pre-reactive complex for the protonolysis reaction VCl4 + N2H4 → V(NH2NH)Cl3 + HCl in the gas phase, spin doublet; ωB97X-D3(BJ); V–Cl distance (bond broken in the reaction): 2.17 Å; Mayer bond order (MBO) of the V–Cl bond cleaved during the reaction: 1.07; H–N distance (bond broken in the reaction): 1.02 Å; Mayer bond order (MBO) of the H–N bond cleaved during the reaction: 0.98; vanadium–nitrogen distance for the bond that the reaction forms: 2.19 Å; MBO(V–N) for the bond formed during the reaction: 0.54
gaseous VCl3(OtBu)⁺, singlet, cation of: (tert-butoxo)trichlorovanadium; ωB97X-D3(BJ); V–Cl distance (center to ligand): 2.074 Å; R_V–O: 1.608 Å; smallest Cl–V–Cl valence angle: 110 degrees; largest Cl–V–Cl bond angle: 111 degrees; smallest Cl–V–O valence angle: 108 degrees; widest Cl–V–O angle: 109 degrees